Computed values

crystal, symmetry, system, functional, result
TeI₃, Cm, on the lattice of TeBr3, HSE06+D3, lowest optical-branch frequency at the BZ center (negative for an imaginary mode) 30.86 cm-1
Cs₂H₂FCl₃, Fmm2, -2.4% uniaxial strain along [100], DFT (PBEsol), "lowest optical-branch frequency at the BZ center (negative for an imaginary mode) 12.18 cm-1; direction-averaged optical dielectric constant 2.466; n_avg (long-wavelength limit, mean over directions) 1.570"